- β-silicon nitride [P63/m], B–P complex (BSi–PSi), charge 0, C1 symmetry, atom: the defect's B, with 4 N as neighbours: r²SCAN Einstein wavenumber ν̃_E in the stiffest direction with the remaining atoms held fixed 735 1/cm, middle principal Einstein frequency of the atom with the rest of the lattice held fixed 728 1/cm, Einstein-oscillator wavenumber ν̃_E for one atom vibrating along its axis of smallest force constant in an otherwise rigid lattice 577 1/cm
- alpha-quartz silica, S–F complex (S_O–F_i), charge 0, C1 symmetry, atom: the defect's F, with 1 Si as neighbours: RPBE at r2SCAN's lattice Einstein wavenumber ν̃_E in the stiffest direction with the remaining atoms held fixed 671 1/cm
- 4H-silicon carbide, B–Si complex (BC–SiC), 4H polytype, charge +1, C1 symmetry, atom: the defect's B, with 4 Si as neighbours: PBEsol at r2SCAN's lattice Einstein wavenumber ν̃_E in the stiffest direction with the remaining atoms held fixed 784 1/cm
- monoclinic hafnium oxide, C–N complex (CO–NO), charge +2, at a 3-fold site of O, C1 symmetry, atom: the defect's N, with 1 C and 3 Hf as neighbours: r²SCAN Einstein wavenumber ν̃_E in the stiffest direction with the remaining atoms held fixed 1179 1/cm, middle principal Einstein frequency of the atom with the rest of the lattice held fixed 420 1/cm, Einstein-oscillator wavenumber ν̃_E for one atom vibrating along its axis of smallest force constant in an otherwise rigid lattice 375 1/cm
- diamond cubic Si [Fd-3m], In on Si's site next to interstitial H, charge 0, C1 but nearly Cs symmetry, atom: the defect's H, with 1 Si and 1 In as neighbours: r²SCAN Einstein wavenumber ν̃_E in the stiffest direction with the remaining atoms held fixed 2246 1/cm, middle principal Einstein frequency of the atom with the rest of the lattice held fixed 626 1/cm, Einstein-oscillator wavenumber ν̃_E for one atom vibrating along its axis of smallest force constant in an otherwise rigid lattice 310 1/cm